{"formula": "Cu-Cu contact between fcc (001) faces with interfacial C at 7 at/nm²", "case": "bottom layer named first, in-plane close-packed directions parallel", "xc": "r2SCAN", "remark": "this method missed its lab check; an idealized interface", "W_sep at the weakest cut [J/m²]": 2.55}